scalar-relativistic CCSD(T) predicts that a single gas-phase pair of neutral He and Cu atoms (lowest-lying state found, central collision (b = 0), energy in the centre-of-mass frame) (remark: not checked against measurements) has a turning-point distance for a collision energy of 1 eV of 1.510 Å, a turning-point distance for a collision energy of 3 eV of 1.217 Å, a turning-point distance for a collision energy of 10 eV of 0.974 Å, a turning-point distance for a collision energy of 30 eV of 0.764 Å, a turning-point distance for a collision energy of 100 eV of 0.536 Å and a turning-point distance for a collision energy of 300 eV of 0.3639 Å.